Simulation summary

## reaction Sc(MeCp)3* → Sc(MeCp)2* + (MeCp)* on Al/Sc-terminated Al3Sc(111) precovered with 2.0 (MeCp) per nm², 2.03 nm² cell
rev-vdW-DF2 results
remark: this method missed its lab check on clean surfaces' barriers; the barrier may be too high, as the path starts above the reactants' lowest state; the surface itself rearranges; the layer rearranges into a higher form than its reference, and a lower one may exist; any barrier to entering the layer is left out; no saddle, and the path may rise further
energy of the proposed path's top relative to the gas-phase reactant: -0.56 eV